Computed values

AM05 predicts that CuNiSn4 (P4/mmm, No. 123) has a near-Fermi-level density of states (DOS, window half-width ≈ 0.2 eV) of 0.360 states/eV per atom.

PBEsol predicts that HgTl (Pm-3m, No. 221) has a near-Fermi-level density of states (DOS, window half-width ≈ 0.2 eV) of 0.495 states/eV per atom, a Fermi-surface average of vF of 11.62 10⁵ m/s, a GH of 2.40 GPa, a Hill-averaged Young's modulus of 7.04 GPa, a C11 of 37.53 GPa and a C12 of 36.89 GPa.